a t-Hf0.5Zr0.5O2 (101) slab in vacuum (P42/nmc, 3 cation layers) (Miller indices for a 3.6 × 3.6 × 5.2 Å cell, alternating Hf and Zr planes, relaxed in-plane lattice, areas of the as-cut cell, unpassivated) was studied in r2SCAN+rVV10 (remark: not checked against measurements), where its γ_surf (mean of both faces) equals 1.20 J/m2.